Task: estimate the RPBE result for Zr at the Ru(0001)/TiN(111) coincidence interface with Ti-terminated TiN (1 solute per 1.01 nm², 16:13 surface unit cell match, twist angle 13.9°, TiN strain 0.3% and 0.3%) (remark: not checked against measurements; an idealized interface, with no sites tried inside the TiN).
Answer: min E_seg vs. substitutional solute in bulk Ru (E_seg < 0: segregation favored) -0.29 eV

Task: estimate the r2SCAN result for Nb solute at the (213̄1) twin boundary in hexagonal close-packed Ru (solute on the Ru site 2.2 Å away from the interface plane, boundary area of 0.93 nm² per solute atom) (remark: this method missed its lab check).
Answer: solute segregation energy, referenced to a substitutional site in bulk Ru (negative values favour segregation) -0.45 eV

Task: estimate the r2SCAN result for V at the coincidence interface of Ru(0001) with β-Si3N4(0001) (substituting for Ru 3.0 Å from the interface plane, one solute atom per 1.58 nm², matched at 25:3 surface cells, rotated by 30°, Si3N4 strained by 2.6% and 2.6%) (remark: not checked against measurements; an idealized interface, with no sites tried inside the Si3N4).
Answer: solute segregation energy, referenced to a substitutional site in bulk Ru (negative values favour segregation) -0.42 eV

Task: estimate the RPBE result for sulfur at the coincidence-lattice interface between Ru(0001) and the Si-terminated (111) face of cubic 3C-SiC (1 solute per 0.76 nm², 4:3 surface unit cell match, twist angle 30°, SiC strain 1.4% and 1.4%) (remark: not checked against measurements; an idealized interface, with no sites tried inside the SiC).
Answer: min E_seg vs. substitutional solute in bulk Ru (E_seg < 0: segregation favored) -1.17 eV